SiH3N(CH3)2 adsorbed on the Mo(321) surface; rev-vdW-DF2 (remark: this method missed its lab check on binding energies; some starts fell apart, so it may be short-lived); harmonic free energy of adsorption at 10 Pa (200 °C) -1.59 eV; harmonic free energy of adsorption at 10 Pa (300 °C) -1.29 eV; harmonic free energy of adsorption at 10 Pa (400 °C) -0.99 eV
amorphous In-Ga-Zn-O (In:Ga:Zn = 4:1:1), O atom (bonded to 4 In; 3.24 Å from the defect) at an O vacancy (charge 0; the missing O was bonded to 3 In; nearest metals In at 1.5 Å, In at 1.9 Å, In at 2.9 Å, In at 3.5 Å and In at 3.7 Å); r²SCAN (remark: such values missed their lab check; a learned potential made the glass; the structure isn't a minimum in HSE06); quadrupole coupling C_Q of ¹⁷O -2.91 MHz; field-gradient asymmetry η 0.72
gaseous W(CO)5(NCMe), name: (acetonitrile)pentacarbonyltungsten; ωB97M-V//ωB97X-D3(BJ) (remark: not checked against measurements); vertical electron affinity 0.06 eV; adiabatic electron affinity (the anion is in loosely held pieces) 0.97 eV; anion vertical detachment energy (the anion is in loosely held pieces) 2.68 eV
interstitial O at the Σ5(210)[001] STGB in CsCl-type NiAl, GB solute coverage = 1.36 atoms nm⁻²; LAK + Landauer transport (remark: the same calculation in r2SCAN missed its lab check on pure metals' clean boundaries; may not be converged); specific resistance added to the clean boundary's 0.077 fΩ m²; specific resistance 0.928 fΩ m²; mean electron reflection probability 48.5 %; Landauer conductance per area 0.5223 ×10¹⁵ S/m²
isolated Fe adatom on the bare TiN(100) surface; rev-vdW-DF2 (remark: the same calculation in r2SCAN+rVV10 missed its lab check on metal adatoms); adsorption energy from the free atom (negative if bound) -2.546 eV
a-InGaZnO4 (cooling rate 270 K/ps), O atom (neighbours Zn at 1.96 Å (which has 4 O), Zn at 2.04 Å (4 O), In at 2.14 Å (5 O), In at 2.31 Å (4 O); 5.13 Å from the defect) at an O vacancy holding one H (charge 0; as H on metal; the missing O was bonded to 2 In and 1 Ga; nearest metals Ga at 1.7 Å, In at 2.3 Å, In at 3.3 Å, Ga at 3.5 Å and Zn at 3.7 Å); LAK on r2SCAN geometries (remark: a learned potential made the glass; this form is never the stable one in HSE06); net s spin on the atom (in its PAW sphere) 0.009 electrons; net p spin on the atom (in its PAW sphere) 0.071 electrons
amorphous In-Ga-Zn oxide (In:Ga:Zn = 5:1:3), Zn atom (bonded to 4 O at 1.94 to 1.98 Å), defect-free, quenched sample 4; r²SCAN (remark: such values missed their lab check; a learned potential made the glass); quadrupole coupling C_Q of ⁶⁷Zn 16.6 MHz; field-gradient asymmetry η 0.82
bare Co(0001), butylphosphonic acid adsorbed, 1.47 nm² cell, gas at 10 Pa; transition-state theory on optB88-vdW//r2SCAN+rVV10 (remark: not checked against measurements); log10 of the equilibrium fractional coverage by the intact molecule, ignoring reactions (250 °C) -2.2
bond scission of adsorbed CF3CO that gives CCF3* and O* on iridium (111); r2SCAN+rVV10//rev-vdW-DF2 (remark: the same calculation in rev-vdW-DF2 missed its lab check); activation barrier from the adsorbed reactant 1.47 eV
O_i in a-In-Zn-O (In:Zn = 2:1), charge -1, with O bonded to Zn at 2.02 Å, In at 2.10 Å, In at 2.17 Å, In at 2.65 Å; r²SCAN (remark: a learned potential made the glass); Bader charge of that O -1.14 e
aqueous [Si(C4H4O6)(OH)3]⁻, trigonal bipyramidal, singlet, ligand bound by 1 alcohol O and 1 carboxyl O, protonated at alcohol O and carboxyl O; ligand, in any protonation state: L-tartrate; B3LYP-D4/C-PCM with 12 explicit outer waters; mean bond length from Si to the ligand's alcohol O 1.695 Å; mean bond length from Si to the ligand's carboxyl O 1.934 Å; mean bond length from Si to hydroxide 1.683 Å; number of hydrogen bonds donated to the outer waters 5; number of hydrogen bonds accepted from the outer waters 7
the reaction cyclo[CH2CH2CH2CH2CH2CH2CHCH]* → cyclo[CH2CH2CH2CHCH2CH2CHCH]* + H* on Ru(0001); optB88-vdW//rev-vdW-DF2 (remark: not checked against measurements); reaction energy (each species adsorbed separately) 0.12 eV
amorphous In-Zn oxide (In:Zn = 5:1), O atom (bonded to 3 In and 1 Zn; 2.99 Å from the defect) at an O vacancy holding two H (charge +2; as one H on metal and a hydroxyl; the missing O was bonded to 4 In and 1 Zn; nearest metals Zn at 2.0 Å, In at 2.3 Å, In at 2.6 Å, In at 2.7 Å and In at 2.8 Å); LAK on r2SCAN geometries (remark: such values missed their lab check; a learned potential made the glass; the sign means little, as η is near 1); quadrupole coupling C_Q of ¹⁷O 1.80 MHz
cubic Y2O3 (Ia-3), interstitial O next to interstitial O, in its lowest form at each charge; r²SCAN (remark: not checked against measurements); lowest principal value of the elastic dipole (positive if it expands the crystal) (charge -2, Fermi level at the valence band top) 12.2 eV; middle principal value of the elastic dipole (positive if it expands the crystal) (charge -2, Fermi level at the valence band top) 16.1 eV; highest principal value of the elastic dipole (positive if it expands the crystal) (charge -2, Fermi level at the valence band top) 21.7 eV
Si, substitutional Hf (Hf_Si), uncharged defect, hafnium relaxed away from the ideal site; HSE06 (partly with r2SCAN force constants) + T-matrix (remark: not checked against measurements; from a small supercell, whose images affect the defect strongly); resonant phonon-scattering frequency 1.4 THz
atomic Ti adsorbed on Si-terminated C54-TiSi2(111); RPBE//rev-vdW-DF2 (remark: the same calculation in rev-vdW-DF2 missed its lab check); formation energy (against Ti(s)) -0.28 eV